Simulation summary

GW (G₀W₀@LDA) run on lead titanium oxide [Amm2, #38], on the lattice of BaTiO3 finished: theoretical bandgap energy = 3.56 eV
GLLB-SC run on strontium magnesium tungstate [Fm-3m, #225] finished: theoretical bandgap energy = 5.00 eV; vs expt.: Sr2MgWO6 (phase not stated): optical gap 3.6 eV (absorption onset, approximate)
HSE06 run on 4H-silicon [P6₃/mmc, #194] finished: theoretical bandgap energy = 1.42 eV; vs expt.: Si (adamantine, Fd-3m): band gap 1.12 eV (300 K)
PBEsol run on Mn₆GaSn [P-6m2, #187], spins alternating (0001) planes finished: theoretical bandgap energy = 0.00 eV
HSE06 run on Al₂SeS [P-6m2, #187], P-6m2 order with 33% unlike pairs finished: theoretical bandgap energy = 1.93 eV
GW (G₀W₀@PBE) run on Al₂PSb [P-4m2, #115], -1.2% uniaxial strain along [100] finished: theoretical bandgap energy = 1.17 eV
HSE03 run on CoNiTi₂O₆ [R3, #146] (remark: not the ground state) finished: theoretical bandgap energy = 3.29 eV
LDA run on cubic perovskite cesium cadmium fluoride, -2.4% biaxial strain in the (001) plane, other dimensions held finished: theoretical bandgap energy = 3.26 eV